Computed values

r²SCAN+rVV10 run on FrTlCl2 (space group R-3m) finished: Cl quadrupolar coupling magnitude = 0.465 MHz, highest pure quadrupole resonance frequency of chlorine = 0.233 MHz
r²SCAN+rVV10 run on Cs2Hg3I8 (cesium mercury iodide) (space group Cm) finished: stiffness coefficient c46 = -2.5 GPa
r²SCAN run on Ca-Mg compound Ca5Mg4 (space group C2/m) finished: partial DOS of Ca 3d states at E_F per eV and Ca atom = 0.90
r²SCAN+rVV10 run on RbHoGeS3 (space group P2_1/m) finished: mean atomic volume = 27.3 Å3/atom
r²SCAN run on Ba-Mg-Zn compound Ba5MgZn4 (space group P4/mmm) finished: incompressibility = 21 GPa
r²SCAN+rVV10 run on Tl2GeBrCl3 (space group I4mm) finished: NN Ge–Cl separation = 2.54 Å, NN Ge–Br separation = 2.89 Å, NN Tl–Br separation = 3.10 Å, NN Tl–Cl separation = 3.11 Å
r²SCAN run on Sr-Ir-Al compound SrIr2Al5 (space group Immm) finished: ε_2^inter(3 eV) = 8.9, ε_2^inter(5 eV) = 7.1
r²SCAN run on CsOH (space group Pnma) finished: energy offset between the first and second valence bands = 0.00 eV
r²SCAN shifted to the HSE06 gap run on Ca7Cu17O24 (space group Pm) finished: refractive index at 589 nm in a direction 7° from the a axis = 1.99, refractive index at 589 nm for light polarized nearly perpendicular to the ab plane = 2.29, real part of the refractive index for E ∥ b at 589 nm = 3.42
r²SCAN+rVV10 run on Ti2CBi (space group Pmmn) finished: density of states at the Fermi level = 0.36 per eV per atom
r²SCAN run on Pd-Au-Zn compound Pd6AuZn3 (space group P2_1/m) finished: average net Bader charge per Pd atom = -0.23 e, average net Bader charge per Au atom = -0.16 e, average net Bader charge per Zn atom = 0.52 e
r²SCAN run on Pt-Ga-Bi compound Pt5GaBi (space group P4/mmm) finished: ε_2^inter(3 eV) = 14, ε_2^inter(5 eV) = 6.5